Computed values

Crystal  System  Theory  Remark  Result
amorphous Ga-Zn oxide (Ga:Zn = 5:1)  O atom (bonded to 2 Ga and 1 Zn; 2.70 Å from the defect) at interstitial H (charge +1; as a hydroxyl; nearest metals Ga at 2.3 Å, Ga at 2.8 Å, Ga at 2.9 Å, Zn at 2.9 Å and Ga at 3.1 Å)  HSE06 on r²SCAN geometries  such values missed their lab check; a learned potential made the glass  C_Q(¹⁷O) 5.80 MHz
amorphous indium-gallium oxide (1:2 In:Ga)  O atom (bonded to 1 In and 3 Ga; to 3 Ga without the defect; 2.42 Å from the defect) at an O vacancy holding one H (charge +1; as H on metal; the missing O was bonded to 1 In and 2 Ga; nearest metals Ga at 1.8 Å, Ga at 1.9 Å, In at 2.1 Å, Ga at 3.0 Å and Ga at 3.3 Å)  LAK on r²SCAN geometries  such values missed their lab check; a learned potential made the glass  C_Q(¹⁷O) 3.27 MHz
amorphous Ga-Zn oxide (Ga:Zn = 2:1)  O atom (bonded to 3 Ga; 2.48 Å from the defect) at an O vacancy (charge 0; the missing O was bonded to 3 Ga; nearest metals Ga at 1.4 Å, Ga at 2.2 Å, Ga at 2.8 Å, Zn at 3.3 Å and Ga at 3.3 Å)  HSE06 on r²SCAN geometries  such values missed their lab check; a learned potential made the glass  C_Q(¹⁷O) 6.53 MHz
amorphous form of InGaZnO4  O atom (bonded to 1 In, 1 Ga and 1 Zn; 2.69 Å from the defect) at an O vacancy holding one H (charge -1; as H on metal; the missing O was bonded to 2 In and 1 Zn; nearest metals In at 1.8 Å, In at 1.9 Å, Zn at 2.2 Å, Ga at 2.8 Å and Ga at 3.0 Å)  LAK on r²SCAN geometries  such values missed their lab check; a learned potential made the glass; the structure isn't a minimum in HSE06; it may ionize in a larger cell; metals trap two of the electrons, and in HSE06 such forms are almost never as stable as charge +1  C_Q(¹⁷O) 3.57 MHz
amorphous indium-zinc oxide (2:1 In:Zn)  O atom (bonded to 2 In and 1 Zn at 1.88 to 2.09 Å), sample 8, generated by quenching, no defect introduced  LAK on r²SCAN geometries  such values missed their lab check; a learned potential made the glass  C_Q(¹⁷O) 3.71 MHz
amorphous indium-zinc oxide (1:2 In:Zn)  O atom (bonded to 2 In and 2 Zn; 3.12 Å from the defect) at an O vacancy holding one H (charge +1; as H on metal; the missing O was bonded to 3 Zn; nearest metals Zn at 1.7 Å, Zn at 1.8 Å, Zn at 2.7 Å, Zn at 2.9 Å and Zn at 3.2 Å)  LAK on r²SCAN geometries  such values missed their lab check; a learned potential made the glass  C_Q(¹⁷O) -1.69 MHz
amorphous In-Ga oxide (In:Ga = 1:5)  O atom (bonded to 3 Ga at 1.88 to 1.95 Å) (the higher in coupling of 2 such), defect-free, quenched sample 8  LAK on r²SCAN geometries  such values missed their lab check; a learned potential made the glass  C_Q(¹⁷O) 5.35 MHz
amorphous indium-gallium oxide (3:1 In:Ga)  O atom (bonded to 1 In and 3 Ga; 3.38 Å from the defect) at an O vacancy (charge 0; the missing O was bonded to 3 In and 1 Ga; nearest metals In at 1.8 Å, In at 2.0 Å, Ga at 2.1 Å, In at 2.7 Å and Ga at 3.7 Å)  HSE06 on r²SCAN geometries  such values missed their lab check; a learned potential made the glass; it may ionize in a larger cell  C_Q(¹⁷O) 3.17 MHz
amorphous gallium-zinc oxide (1:1 Ga:Zn)  O atom (bonded to 1 Ga and 3 Zn at 1.86 to 2.22 Å), sample 3, generated by quenching, no defect introduced  r²SCAN with semicore states  such values missed their lab check; a learned potential made the glass  C_Q(¹⁷O) 3.54 MHz
amorphous indium-zinc oxide (5:1 In:Zn)  O atom (bonded to 1 In and 3 Zn; 2.80 Å from the defect) at interstitial H (charge -1; as H on metal; nearest metals Zn at 1.8 Å, In at 2.0 Å, In at 3.3 Å, In at 3.3 Å and In at 3.4 Å)  HSE06 on r²SCAN geometries  such values missed their lab check; a learned potential made the glass; usually not the lowest form at this charge  C_Q(¹⁷O) -1.42 MHz
amorphous In-Ga-Zn oxide (In:Ga:Zn = 2:3:1)  O atom (bonded to 1 In and 3 Ga; 3.82 Å from the defect) at interstitial H (charge +1; as a hydroxyl; nearest metals Zn at 2.3 Å, Ga at 2.6 Å, In at 2.6 Å, In at 2.7 Å and Ga at 2.9 Å)  r2SCAN meta-GGA  such values missed their lab check; a learned potential made the glass  C_Q(¹⁷O) 3.86 MHz; quadrupolar asymmetry 0.04
amorphous indium-gallium oxide (2:1 In:Ga)  O atom (bonded to 3 In and 1 Ga; 2.59 Å from the defect) at an O vacancy (charge 0; the missing O was bonded to 4 In; nearest metals In at 1.6 Å, In at 2.2 Å, In at 2.2 Å, In at 2.6 Å and In at 3.6 Å)  HSE06 on r²SCAN geometries  such values missed their lab check; a learned potential made the glass  C_Q(¹⁷O) 3.02 MHz
amorphous In-Ga oxide (In:Ga = 1:1)  O atom (bonded to 3 In; 2.45 Å from the defect) at an O vacancy (charge +2; the missing O was bonded to 3 In and 1 Ga; nearest metals In at 2.4 Å, In at 2.4 Å, Ga at 2.5 Å, In at 2.6 Å and Ga at 3.1 Å)  HSE06 on r²SCAN geometries  such values missed their lab check; a learned potential made the glass; includes a lasting rearrangement of the glass  C_Q(¹⁷O) 4.30 MHz
amorphous In-Ga-Zn-O (In:Ga:Zn = 3:1:1)  O atom (bonded to 3 In and 1 Ga; 3.02 Å from the defect) at an O vacancy holding one H (charge +1; as H on metal; the missing O was bonded to 3 In and 1 Zn; nearest metals In at 2.1 Å, In at 2.2 Å, Zn at 2.6 Å, In at 2.7 Å and Zn at 2.9 Å)  LAK on r²SCAN geometries  such values missed their lab check; a learned potential made the glass; the sign means little, as η is near 1  C_Q(¹⁷O) 1.04 MHz
amorphous In-Ga-Zn oxide (In:Ga:Zn = 1:4:1)  O atom (bonded to 3 Ga; 3.75 Å from the defect) at an O vacancy holding two H (charge 0; as two H on metals; the missing O was bonded to 3 Ga; nearest metals Ga at 2.1 Å, Ga at 2.3 Å, Ga at 2.9 Å, Zn at 3.0 Å and Ga at 3.2 Å)  r2SCAN meta-GGA  such values missed their lab check; a learned potential made the glass; includes a lasting rearrangement of the glass  C_Q(¹⁷O) 5.22 MHz; quadrupolar asymmetry 0.20
amorphous In-Ga-Zn-O (In:Ga:Zn = 4:1:1)  O atom (bonded to 1 In, 1 Ga and 1 Zn; 3.55 Å from the defect) at interstitial H (charge -1; as a hydroxyl; nearest metals In at 2.6 Å, In at 2.7 Å, In at 2.7 Å, In at 2.7 Å and In at 2.7 Å)  LAK on r²SCAN geometries  such values missed their lab check; a learned potential made the glass; the structure isn't a minimum in HSE06; it may ionize in a larger cell; metals trap two of the electrons, and in HSE06 such forms are almost never as stable as charge +1  C_Q(¹⁷O) 3.90 MHz
amorphous gallium-zinc oxide (1:2 Ga:Zn)  O atom (bonded to 4 Zn; to 5 Zn without the defect; 2.90 Å from the defect) at an O vacancy with one H 2.4 Å away (charge -1; as H on metal; the missing O was bonded to 1 Ga and 3 Zn; the metals nearest to the vacant site are Zn at 1.6 Å, Ga at 1.8 Å, Zn at 2.0 Å, Zn at 2.5 Å and Zn at 3.5 Å)  HSE06 on r²SCAN geometries  such values missed their lab check; a learned potential made the glass; metals trap two of the electrons, and in HSE06 such forms are almost never as stable as charge +1; the sign means little, as η is near 1  C_Q(¹⁷O) -2.02 MHz
amorphous Ga-Zn oxide (Ga:Zn = 1:5)  O atom (bonded to 1 Ga and 3 Zn at 1.86 to 2.15 Å), defect-free, quenched sample 3  LAK on r²SCAN geometries  such values missed their lab check; a learned potential made the glass  C_Q(¹⁷O) 2.93 MHz
amorphous In-Ga-Zn-O (In:Ga:Zn = 3:2:1)  O atom (bonded to 2 In and 2 Ga at 1.86 to 2.37 Å), sample 7, generated by quenching, no defect introduced  LAK on r²SCAN geometries  such values missed their lab check; a learned potential made the glass; the sign means little, as η is near 1  C_Q(¹⁷O) 2.76 MHz
amorphous In-Ga-Zn-O (In:Ga:Zn = 2:1:3)  O atom (bonded to 1 In, 1 Ga and 2 Zn; 3.49 Å from the defect) at interstitial H (charge -1; as H on metal; nearest metals Zn at 1.6 Å, Zn at 1.7 Å, Zn at 2.8 Å, Zn at 2.8 Å and Ga at 3.0 Å)  r2SCAN meta-GGA  such values missed their lab check; a learned potential made the glass; usually not the lowest form at this charge  C_Q(¹⁷O) 3.40 MHz; quadrupolar asymmetry 0.56
amorphous In-Ga-Zn-O (In:Ga:Zn = 1:3:2)  O atom (bonded to 1 In and 3 Zn at 1.94 to 2.17 Å), sample 8, generated by quenching, no defect introduced  r²SCAN with semicore states  such values missed their lab check; a learned potential made the glass  C_Q(¹⁷O) -2.65 MHz
amorphous indium-zinc oxide (1:3 In:Zn)  O atom (bonded to 3 In and 1 Zn at 1.97 to 2.36 Å), sample 7, generated by quenching, no defect introduced  LAK on r²SCAN geometries  such values missed their lab check; a learned potential made the glass  C_Q(¹⁷O) 3.87 MHz
amorphous indium-zinc oxide (1:5 In:Zn)  O atom (of a hydroxyl; neighbours Zn at 2.03 Å (which has 4 O), In at 2.24 Å (6 O), In at 2.26 Å (5 O); H at 1.011 Å; 1.01 Å from the defect) at interstitial H (charge +1; as a hydroxyl; nearest metals Zn at 2.3 Å, Zn at 2.4 Å, In at 2.5 Å, In at 2.7 Å and Zn at 2.9 Å)  LAK on r²SCAN geometries  such values missed their lab check; a learned potential made the glass  C_Q(¹⁷O) -3.99 MHz; quadrupolar asymmetry 0.18
amorphous Ga2O3  O atom (bonded to 3 Ga; 2.99 Å from the defect) at interstitial H (charge +1; as a hydroxyl; nearest metals Ga at 2.3 Å, Ga at 2.3 Å, Ga at 2.5 Å, Ga at 2.5 Å and Ga at 3.1 Å)  LAK on r²SCAN geometries  such values missed their lab check; a learned potential made the glass  C_Q(¹⁷O) 6.96 MHz